AgCl2Li (space group #166); DFT (r2SCAN); computed band gap: 3.13 eV